Simulation summary

formula & system & method & remark & initial-state O 1s core-level binding energy shift relative to the O average in the defect-free film [eV] & initial-state O 1s core-level shift (CLS) from the same atom's binding energy in the pristine structure [eV] \\
\hline
amorphous InGaZnO4 of low density (5.24 g/cm³) & O atom (bonded to 1 In and 2 Ga; 2.90 Å from the defect) at interstitial H (charge +1; as a hydroxyl; nearest metals Zn at 2.4 Å, In at 2.6 Å, In at 2.9 Å, In at 3.1 Å and Ga at 3.2 Å) & r²SCAN & not checked against measurements; a learned potential made the glass; without the cell's charged background, about 0.2 eV higher per unit of positive charge; with the core hole its sign may differ & 0.34 & 0.09 \\